First-principles data

1. SrPtIn (010) surface in Pnma, orthorhombic, slab thickness = 9.1 Å: MACE-MPA-0 (machine-learned potential) surface formation energy 0.7 J/m²
2. HfMoGe (001) surface in Pnma, orthorhombic, slab thickness = 4.1 Å: HSE06 (remark: doubtful: it includes the strain energy of another functional's geometry) surface formation energy 2.5 J/m²
3. BaPdInSn₂, (100) surface slab, slab thickness of about 10 Å, indexed in the ordered cell, In atoms nearest the surface replaced with Al: PBEsol work function 3.6 eV
4. rammelsbergite (NiAs2) in Pnnm, (100) surface, 4.7 Å film: LDA DOS near EF (about ±0.2 eV) 0.670 states/eV per atom
5. Al₃B₂As₅ in I4̄m2, tetragonal, Ga dopant on a B site, site fraction 1/10: PBEsol substitution energy -1.4 eV
6. Ta₇Cr₆ (101̄1) surface in R3̄m, rhombohedral, slab thickness = 4.2 Å: r2SCAN surface formation energy 3.3 J/m²
7. Hf₃S₄Se₂ in P31m, trigonal, 2D sheet, 3L: rVV10 energy of cleavage 0.4 J/m²
8. Co5Pt6Cu, (010) film, about 11 Å thick ({110} on the underlying tetragonal axes), with Ni for the outermost Co: HISS (remark: doubtful: the run may have ended in a false, metastable or unconverged electronic or spin state) work function 5.2 eV